Within HSE06 on r2SCAN geometries, a Ga atom (bonded to 5 O; 3.53 Å from the defect) at interstitial H (charge +1; as a hydroxyl; nearest metals Zn at 2.6 Å, In at 2.6 Å, In at 2.7 Å, Ga at 3.4 Å and Ga at 3.4 Å) in amorphous InGaZnO4 (cooled at 270 K/ps) (remark: such values missed their lab check; a learned potential made the glass) is found to have a NQCC C_Q for Ga-71 of -13.0 MHz.